Formula	Case	Theory	Remark	Result
OH-terminated amorphous SiO2 (4.1 OH nm⁻²)	reaction O-H* + HfCp(OMe)3 → O-Hf(C5H5)(OMe)2* + MeOH (HfCp(OMe)3 = (cyclopentadienyl)trimethoxohafnium), lateral cell area: 1.45 nm²	optB88-vdW//r2SCAN+rVV10	r2SCAN+rVV10 missed its lab check on barriers; one patch of a glass that a learned potential made; the slab has a lower form	E_a from the adsorbed state 0.40 eV; energy of the transition state with respect to the separated reactants -1.27 eV
(2×1) phase of H-covered Si(001)	reaction H* + H* → H2(g) (recombinative desorption) with one atom from each of two neighbouring top atoms that aren't dimerised (SiH-H and GeH-H), 2.36 nm² slab cell	RPBE//r2SCAN+rVV10	r2SCAN+rVV10 missed its lab check on barriers; a lower path may exist	activation energy 2.22 eV; energy barrier of the reverse surface reaction, from adsorbed products 2.42 eV